DFT results

1. Ca2Ir3As4 in Fmmm, No. 69: r2SCAN average partial charge on calcium by Bader partitioning 1.46 e, average partial charge on iridium by Bader partitioning -0.59 e, average partial charge on arsenic by Bader partitioning -0.29 e
2. Ag4Co2F9 in C2/c, No. 15: r²SCAN+U average partial charge on silver by Bader partitioning 0.86 e, average partial charge on cobalt by Bader partitioning 1.66 e, average partial charge on fluorine by Bader partitioning -0.75 e
3. SrCa2Pd6PtB2 in R-3m, No. 166: r2SCAN average partial charge on strontium by Bader partitioning 1.36 e, average partial charge on calcium by Bader partitioning 1.38 e, average partial charge on palladium by Bader partitioning -0.53 e, average partial charge on platinum by Bader partitioning -1.12 e, average partial charge on boron by Bader partitioning 0.09 e
4. Rb3Y3PuS8 in R-3m: r²SCAN+rVV10 average partial charge on rubidium by Bader partitioning 0.82 e, average partial charge on yttrium by Bader partitioning 2.04 e, average partial charge on plutonium by Bader partitioning 1.97 e, average partial charge on sulfur by Bader partitioning -1.32 e
5. BaSrCdBiSb in Cmc21, No. 36: r²SCAN+rVV10 average partial charge on barium by Bader partitioning 1.26 e, average partial charge on strontium by Bader partitioning 1.42 e, average partial charge on cadmium by Bader partitioning 0.10 e, average partial charge on bismuth by Bader partitioning -1.36 e, average partial charge on antimony by Bader partitioning -1.42 e
6. Ra2RuF8 in C2/m, No. 12: r2SCAN average partial charge on radium by Bader partitioning 1.78 e, average partial charge on ruthenium by Bader partitioning 2.22 e, average partial charge on fluorine by Bader partitioning -0.72 e
7. Sr3Pt7Si2 in R-3m, No. 166: r2SCAN average partial charge on strontium by Bader partitioning 1.40 e, average partial charge on platinum by Bader partitioning -1.01 e, average partial charge on silicon by Bader partitioning 1.45 e
8. BaInAs in Pnma, No. 62: r²SCAN+rVV10 average partial charge on barium by Bader partitioning 1.31 e, average partial charge on indium by Bader partitioning 0.08 e, average partial charge on arsenic by Bader partitioning -1.39 e